Simulation summary

Rh on Ge's site in diamond-cubic Ge (Fd-3m) (charge -1) was studied in PBEsol (remark: rough, as its electronic state depends on the k-points), where its shortest Rh–Ge distance around Rh (×4) equals 2.34 Å.